crystal  space group  method  result
tetragonal BaCu6As4  I4/mmm  r2SCAN  interband ε2 (3 eV) 4.7; interband ε2 (5 eV) 8.1
triclinic LiCe2I6  P-1  r2SCAN+rVV10  nearest neighbours (Li–I) 3.01 Å; nearest neighbours (Ce–I) 3.07 Å
DyNi2B2C  I4/mmm  r2SCAN  interband ε2 (3 eV) 12; interband ε2 (5 eV) 5.6
monoclinic Sc5ZrN6  C2/m  r2SCAN  states at the Fermi level per eV per atom of its element (Sc 3d) 0.20; states at the Fermi level per eV per atom of its element (Zr 4d) 0.26; states at the Fermi level per eV per atom of its element (N 2p) 0.041
LiSrB3S6  Cc  r2SCAN  hole mass (normal to the bc plane) 1.4 m_e; hole mass (along b) 2.8 m_e; hole mass (along c) 12 m_e
KLiCeBr5  C2/c  r2SCAN+U  formation energy -2.03 eV/atom
RuTeSe  P213  r2SCAN  shear modulus 90.5 GPa; Young's modulus 221 GPa; Poisson ratio 0.22; density 8.51 g/cm³; hydrostatic bulk modulus 131 GPa; universal anisotropy index 0.24
trigonal VRuRh  P3m1  r2SCAN  interband ε2 (0.5 eV) 104; interband ε2 (0.75 eV) 65; interband ε2 (1 eV) 56; interband ε2 (1.25 eV) 52; interband ε2 (1.5 eV) 57; interband ε2 (2 eV) 52
orthorhombic YTi3Bi4  Fmmm  r2SCAN  volume 23.6 Å³/atom
rhombohedral InCrSe2  R3m  r2SCAN  band centre from the Fermi level (filled shells, Se 4p) -3.42 eV
monoclinic BaVO(H2PO4)(PO4)·H2O  P21/c  r2SCAN+U  mean Bader basin volume (Ba) 24.3 Å³; mean Bader basin volume (V) 7.3 Å³; mean Bader basin volume (H) 1.4 Å³; mean Bader basin volume (P) 2.8 Å³; mean Bader basin volume (O) 15.1 Å³
orthorhombic DyWC2  Pnma  r2SCAN  permittivity at 633 nm (ε1) 6.0; permittivity at 633 nm (ε2) 19
orthorhombic Hf4Ni3Ir  Pmm2  r2SCAN  theoretical band gap with spin-orbit coupling 0.00 eV
rhombohedral Ba2CuO2Br  R-3m  r2SCAN+rVV10  gap slope with pressure -6.4 meV/GPa; theoretical gap slope with log volume 0.31 eV; theoretical least direct gap slope with log volume 0.31 eV; hydrostatic bulk modulus 47.8 GPa
orthorhombic YRhGe2  Immm  r2SCAN  mean interband ε2 from 800 to 2500 nm 26
monoclinic AgZn4Ga3  C2/m  r2SCAN  elastic constant (C11) 149 GPa; elastic constant (C12) 47.0 GPa; elastic constant (C13) 64.1 GPa; elastic constant (C22) 115 GPa; elastic constant (C23) 50.1 GPa; elastic constant (C33) 114 GPa